{"formula": "a-SiO₂ (4.1 OH/nm²)", "case": "reaction RuCpEt(CO)2 → Ru(C5H5)Et(CO)* + CO (RuCpEt(CO)2 = dicarbonyl(cyclopentadienyl)(ethyl)ruthenium) at a full inhibitor layer of acetic acid (bound by AcOH + OH* → C2H3O2* + H2O; 3.4 per nm²), 1.45 nm² cell, gas at 10 Pa", "xc": "transition-state theory on optB88-vdW//r2SCAN+rVV10", "remark": "not checked against measurements; an unconfirmed saddle; one patch of a glass that a learned potential made; the separated products may be too high; the slab has a lower form; with estimated vibrations", "log10 of the net rate per site in s⁻¹, ignoring competing reactions (150 °C)": -17.2, "log10 of the net rate per site in s⁻¹, ignoring competing reactions (250 °C)": -14.1, "log10 of the net rate per site in s⁻¹, ignoring competing reactions (350 °C)": -11.9}
{"formula": "bare Ru(0001) surface", "case": "reaction [C6H17N2Si]* + Ru(acac)3 → acac* + [C6H17N2Si]Ru(acac)2* (Ru(acac)3 = tris(acetylacetonato)ruthenium) at a full inhibitor layer of bis(dimethylamino)dimethylsilane (bound by SiMe2(NMe2)2 → SiC6H17N2* + ½ H2; 1.9 per nm²), 1.57 nm² cell, gas at 10 Pa", "xc": "transition-state theory on optB88-vdW//r2SCAN+rVV10", "remark": "not checked against measurements; from a constrained structure, not a true saddle; the final products' energy is unknown; with estimated vibrations", "log10 of the net rate per site in s⁻¹, ignoring competing reactions (150 °C)": -31.4, "log10 of the net rate per site in s⁻¹, ignoring competing reactions (250 °C)": -26.5, "log10 of the net rate per site in s⁻¹, ignoring competing reactions (350 °C)": -23.4}